Simulation summary

Q: What does RPBE//r2SCAN+rVV10 give for H2O adsorbed on a full inhibitor layer of ethanethiol (bound by EtSH → C2H5S* + ½ H2; 6.1 per nm²) on bare W(110) surface (A = 1.48 nm² per cell) (remark: r2SCAN+rVV10 missed its lab check on layers' densities and losses)?
A: The molecular adsorption energy (negative if bound) is 0.01 eV.

Q: What does RPBE//r2SCAN+rVV10 give for tricarbonyl(1,3-cyclohexadiene)ruthenium adsorbed on Ru(0001) surface covered by disordered RuO₂ with 3.8 OH/nm² (Ru native-oxide model) (A = 1.57 nm² per cell) (remark: not checked against measurements; a lower, reacted state exists; its electronic state is in doubt; one patch of a glass that a learned potential made)?
A: The molecular adsorption energy (negative if bound) is 0.61 eV.

Task: estimate the rev-vdW-DF2//r2SCAN+rVV10 result for H2 adsorbed on Si(100)-(2×1), with one H on each dimer atom, carrying the product of MoOCl4 → MoOCl3* + Cl* (opening one of the surface's Si-Si bonds) (A = 1.18 nm² per cell) (remark: not checked against measurements; the precursor's own reaction is doubtful).
Answer: molecular adsorption energy (negative if bound) -0.05 eV

Task: estimate the optB88-vdW//r2SCAN+rVV10 result for tetrakis(dimethylamido)hafnium adsorbed on a full inhibitor layer of 3-hexyne (bound by hexyne + H* → C6H11*; 2.7 per nm²) on a-WO₃ with 4.1 OH/nm² (W native oxide model) (A = 1.46 nm² per cell) (remark: not checked against measurements; a structure isn't fully relaxed; one patch of a glass that a learned potential made).
Answer: molecular adsorption energy (negative if bound) -0.96 eV

Task: estimate the optB88-vdW//r2SCAN+rVV10 result for Mo(CO)6 adsorbed on a full inhibitor layer of (dimethylamino)dimethyl(octyl)silane (bound by SiMe2(nOct)(NMe2) + H* → SiC10H23* + C2H7N; 2.8 per nm²) on a-SiO₂ (4.1 OH/nm²) (A = 1.45 nm² per cell) (remark: not checked against measurements; one patch of a glass that a learned potential made; the slab has a lower form).
Answer: molecular adsorption energy (negative if bound) -0.98 eV

Q: What does rev-vdW-DF2//r2SCAN+rVV10 give for (benzene)(1,3-cyclohexadiene)ruthenium adsorbed on β-Si3N4(0001) with 6.0 OH and 6.0 NH per nm² (1.50 nm² cell) (remark: not checked against measurements; the slab has a lower form)?
A: The molecular adsorption energy (negative if bound) is -0.62 eV.

Task: estimate the HSE06-D3(BJ)//r2SCAN+rVV10 result for H2 adsorbed on a full inhibitor layer of 3-hexyne (bound by hexyne + H* → C6H11*; 2.7 per nm²) on a-MoO₃ with 4.1 OH/nm² (Mo native oxide model) (A = 1.46 nm² per cell) (remark: r2SCAN+rVV10 missed its lab check on layers' densities and losses; one patch of a glass that a learned potential made).
Answer: molecular adsorption energy (negative if bound) -0.12 eV

Task: estimate the optB88-vdW//r2SCAN+rVV10 result for tricarbonyl(trimethylenemethane)ruthenium adsorbed on a full inhibitor layer of diethyl disulfide (bound by Et2S2 → 2 C2H5S*; 2.8 per nm²), less one molecule per cell, on clean TiN(100) surface (A = 1.78 nm² per cell) (remark: not checked against measurements).
Answer: molecular adsorption energy (negative if bound) -0.90 eV

Q: What does ωB97M-V//r2SCAN+rVV10 give for HfCl4 adsorbed on a full inhibitor layer of (dimethylamino)trimethylsilane (bound by SiMe3(NMe2) + H* → SiC3H9* + C2H7N; 3.3 per nm²), less one molecule per cell, on Si0.5Ge0.5(100), with OH on each dimer's Si and H on its Ge, on alternate sides of the row (1.22 nm² cell) (remark: not checked against measurements; one random arrangement of the alloy)?
A: The molecular adsorption energy (negative if bound) is -1.34 eV.

Q: What does HSE06-D3(BJ)//r2SCAN+rVV10 give for MoF6 adsorbed on GaN(0001) with 3/4 ML OH and 1/4 ML H₂O on the top-layer Ga atoms (A = 1.05 nm² per cell) (remark: not checked against measurements; includes a surface proton's move; the polar slab has an unscreened field; the slab has a lower form)?
A: The molecular adsorption energy (negative if bound) is -1.67 eV.

Task: estimate the rev-vdW-DF2//r2SCAN+rVV10 result for (dimethylamino)dimethyl(3,3,3-trifluoropropyl)silane adsorbed on a-HfO₂ (6.7 OH/nm²) (A = 1.19 nm² per cell) (remark: not checked against measurements; one patch of a glass that a learned potential made).
Answer: molecular adsorption energy (negative if bound) -1.04 eV

Task: estimate the ωB97M-V//r2SCAN+rVV10 result for MoCl5 adsorbed on hydroxylated wurtzite ZnO(0001), with 5.6 bridging OH per nm² (1.08 nm² cell) (remark: not checked against measurements; includes a rearrangement of the surface; the polar slab has an unscreened field).
Answer: molecular adsorption energy (negative if bound) -5.01 eV

Task: estimate the r2SCAN+rVV10 result for pentakis(dimethylamido)tantalum adsorbed on a full inhibitor layer of aniline (bound by aniline → C6H6N* + ½ H2; 3.9 per nm²) on clean c-TaN(100), distorted (A = 1.54 nm² per cell) (remark: not checked against measurements; its electronic state is in doubt; the ideal slab's distortion is peculiar to this cell).
Answer: molecular adsorption energy (negative if bound) -0.72 eV

Task: estimate the optB88-vdW//r2SCAN+rVV10 result for MoCl5 adsorbed on a full inhibitor layer of butylphosphonic acid (bound by BuPO3H2 → PC4H10O3* + ½ H2; 5.4 per nm²) on bare Co(0001) (1.47 nm² cell) (remark: not checked against measurements; the adsorbed precursor is ionized, so this holds only at about one per cell).
Answer: molecular adsorption energy (negative if bound) -1.01 eV

Q: What does rev-vdW-DF2//r2SCAN+rVV10 give for bis(ethylcyclopentadienyl)ruthenium adsorbed on a full inhibitor layer of CF3C2H4SH (bound by CF3C2H4SH → C3H4SF3* + ½ H2; 5.7 per nm²), less one molecule per cell, on bare Ru(0001) surface (A = 1.57 nm² per cell) (remark: not checked against measurements; the reference layer relaxed to a lower form)?
A: The molecular adsorption energy (negative if bound) is -0.63 eV.

Q: What does rev-vdW-DF2//r2SCAN+rVV10 give for (1-ethyl-1,4-cyclohexadiene)(ethylbenzene)ruthenium adsorbed on bare C54 TiSi₂(001) surface (A = 1.57 nm² per cell) (remark: not checked against measurements; the adsorbed molecule has a nearly broken bond; the slab has a lower form)?
A: The molecular adsorption energy (negative if bound) is -3.22 eV.